Simulation summary

At the rev-vdW-DF2 level, decomposition of adsorbed Hf(NH)Br4 to adsorbed HfBr4 and adsorbed NH on Hf/N-terminated HfN(100) (remark: the saddle has no imaginary mode on a rigid slab; the barrier may be too low, as DFT didn't follow the whole path) shows a TS Hf···N distance (bond cleavage) of 3.06 angstrom, a total net Bader charge of the adsorbed species in the TS geometry of -1.71 e and a zero-point energy contribution to the forward activation barrier of -0.02 eV.